Formula	Case	Method	Remark	Result
gaseous SiF(OSiH3)	name: fluoro(siloxo)silicon	binary-encounter-Bethe (BEB) theory on G0W0 levels//ωB97X-D3(BJ)	not checked against measurements	total electron-impact ionization cross section at 12 eV 0.212 Å²; total electron-impact ionization cross section at 15 eV 1.09 Å²; total electron-impact ionization cross section at 20 eV 3.12 Å²; total electron-impact ionization cross section at 30 eV 6.24 Å²; total electron-impact ionization cross section at 50 eV 8.81 Å²; total electron-impact ionization cross section at 70 eV 9.45 Å²
gaseous ZnEt(OSiH3)	name: ethyl(siloxo)zinc	binary-encounter-Bethe (BEB) theory on G0W0 levels//ωB97X-D3(BJ)	not checked against measurements	total electron-impact ionization cross section at 12 eV 0.397 Å²; total electron-impact ionization cross section at 15 eV 1.87 Å²; total electron-impact ionization cross section at 20 eV 5.01 Å²; total electron-impact ionization cross section at 30 eV 9.55 Å²; total electron-impact ionization cross section at 50 eV 13.4 Å²; total electron-impact ionization cross section at 70 eV 14.4 Å²
gaseous ScCl2(OMe)	name: dichloro(methoxo)scandium	binary-encounter-Bethe (BEB) theory on G0W0 levels//ωB97X-D3(BJ)	not checked against measurements	total electron-impact ionization cross section at 12 eV 0.213 Å²; total electron-impact ionization cross section at 15 eV 2.33 Å²; total electron-impact ionization cross section at 20 eV 5.85 Å²; total electron-impact ionization cross section at 30 eV 10.6 Å²; total electron-impact ionization cross section at 50 eV 14.4 Å²; total electron-impact ionization cross section at 70 eV 15.2 Å²
gaseous GeF2	name: difluorogermylene	binary-encounter-Bethe (BEB) theory on G0W0 levels//ωB97X-D3(BJ)	not checked against measurements	total electron-impact ionization cross section at 12 eV 0.00832 Å²; total electron-impact ionization cross section at 15 eV 0.256 Å²; total electron-impact ionization cross section at 20 eV 1.25 Å²; total electron-impact ionization cross section at 30 eV 2.94 Å²; total electron-impact ionization cross section at 50 eV 4.56 Å²; total electron-impact ionization cross section at 70 eV 5.16 Å²
gaseous InCl(OH)2	name: chlorodihydroxoindium	binary-encounter-Bethe (BEB) theory on Hartree-Fock orbitals with an ωB97M-V threshold	not checked against measurements	total electron-impact ionization cross section at 12 eV 0.0252 Å²
gaseous c-C2H4O	name: ethylene oxide	binary-encounter-Bethe (BEB) theory on G0W0 levels//ωB97X-D3(BJ)	not checked against measurements	total electron-impact ionization cross section at 12 eV 0.0868 Å²; total electron-impact ionization cross section at 15 eV 0.596 Å²; total electron-impact ionization cross section at 20 eV 1.88 Å²; total electron-impact ionization cross section at 30 eV 4.10 Å²; total electron-impact ionization cross section at 50 eV 6.14 Å²; total electron-impact ionization cross section at 70 eV 6.72 Å²
gaseous IrO2Br	name: bromodioxoiridium	binary-encounter-Bethe (BEB) theory on G0W0 levels//ωB97X-D3(BJ)	not checked against measurements	total electron-impact ionization cross section at 12 eV 0.302 Å²; total electron-impact ionization cross section at 15 eV 1.57 Å²; total electron-impact ionization cross section at 20 eV 4.22 Å²; total electron-impact ionization cross section at 30 eV 7.91 Å²; total electron-impact ionization cross section at 50 eV 11.1 Å²; total electron-impact ionization cross section at 70 eV 11.9 Å²
gaseous Ta(iPr)Cl4	name: tetrachloro(isopropyl)tantalum	binary-encounter-Bethe (BEB) theory on G0W0 levels//ωB97X-D3(BJ)	not checked against measurements	total electron-impact ionization cross section at 12 eV 0.465 Å²; total electron-impact ionization cross section at 15 eV 3.63 Å²; total electron-impact ionization cross section at 20 eV 10.3 Å²; total electron-impact ionization cross section at 30 eV 19.2 Å²; total electron-impact ionization cross section at 50 eV 25.9 Å²; total electron-impact ionization cross section at 70 eV 27.1 Å²
gaseous TiF4(OMe2)	name: (dimethyl ether)tetrafluorotitanium	binary-encounter-Bethe (BEB) theory on G0W0 levels//ωB97X-D3(BJ)	not checked against measurements	total electron-impact ionization cross section at 12 eV 0.00506 Å²; total electron-impact ionization cross section at 15 eV 0.321 Å²; total electron-impact ionization cross section at 20 eV 2.89 Å²; total electron-impact ionization cross section at 30 eV 7.66 Å²; total electron-impact ionization cross section at 50 eV 12.6 Å²; total electron-impact ionization cross section at 70 eV 14.5 Å²
gaseous ScCl3(SMe2)	name: trichloro(dimethyl sulfide)scandium	binary-encounter-Bethe (BEB) theory on G0W0 levels//ωB97X-D3(BJ)	not checked against measurements	total electron-impact ionization cross section at 12 eV 0.438 Å²; total electron-impact ionization cross section at 15 eV 3.71 Å²; total electron-impact ionization cross section at 20 eV 9.36 Å²; total electron-impact ionization cross section at 30 eV 17.0 Å²; total electron-impact ionization cross section at 50 eV 22.7 Å²; total electron-impact ionization cross section at 70 eV 23.6 Å²
gaseous CrBr4	name: chromium tetrabromide	binary-encounter-Bethe (BEB) theory on G0W0 levels//ωB97X-D3(BJ)	not checked against measurements	total electron-impact ionization cross section at 12 eV 0.755 Å²; total electron-impact ionization cross section at 15 eV 4.18 Å²; total electron-impact ionization cross section at 20 eV 9.25 Å²; total electron-impact ionization cross section at 30 eV 15.3 Å²; total electron-impact ionization cross section at 50 eV 19.5 Å²; total electron-impact ionization cross section at 70 eV 19.9 Å²
gaseous AsN	name: arsenic mononitride	binary-encounter-Bethe (BEB) theory on G0W0 levels//ωB97X-D3(BJ)	not checked against measurements	total electron-impact ionization cross section at 12 eV 0.158 Å²; total electron-impact ionization cross section at 15 eV 1.04 Å²; total electron-impact ionization cross section at 20 eV 2.36 Å²; total electron-impact ionization cross section at 30 eV 4.06 Å²; total electron-impact ionization cross section at 50 eV 5.31 Å²; total electron-impact ionization cross section at 70 eV 5.49 Å²
gaseous SiH3(SH)	name: (sulfanyl)silane	binary-encounter-Bethe (BEB) theory on G0W0 levels//ωB97X-D3(BJ)	not checked against measurements	total electron-impact ionization cross section at 12 eV 0.337 Å²; total electron-impact ionization cross section at 15 eV 1.57 Å²; total electron-impact ionization cross section at 20 eV 3.89 Å²; total electron-impact ionization cross section at 30 eV 6.86 Å²; total electron-impact ionization cross section at 50 eV 8.70 Å²; total electron-impact ionization cross section at 70 eV 8.75 Å²